Simulation summary

Ru3RhAl4 in Im-3m | r2SCAN | density of states within about 0.4 eV of the Fermi level 0.626 states/eV per atom | shear modulus (Hill average) 117.3 GPa | Young's modulus (Hill average) 298.8 GPa | energy of mixing from RhAl and RuAl in the Pm-3m structure -19.89 meV/atom | Poisson's ratio (Hill average) 0.273 | longitudinal speed of sound in a polycrystal 6.829 km/s